Simulation summary

Compound	Symmetry	Case	Theory	Result
InGaPSb	Pmm2	+1% biaxial strain in the (001) plane	r²SCAN	volume 27.5 Å³/atom
ZrSn3S8	-	2D slab, uniaxial ΔL/L_0 = +1.5% along the in-plane direction orthogonal to a shortest lattice vector	PBE0@PBE	calculated band gap 2.24 eV